Simulation summary

C_O defect near the interface between amorphous SiO<sub>2</sub> and the amorphous InGaZnO<sub>4</sub> beneath it, 1.7 Å from interface 1 on the amorphous InGaZnO<sub>4</sub> side / HISS (remark: one site in one model; a metastable level in HSE06; the glass itself may hold the carrier; includes a wider rearrangement of the stack; the same calculation in HSE06 missed its lab check) / transition level above valence band of amorphous InGaZnO4 (+2/+1) 3.51 eV